- AlCl3 (R-3c): PET-OMAD-S (machine-learned potential) bulk elastic modulus 41 GPa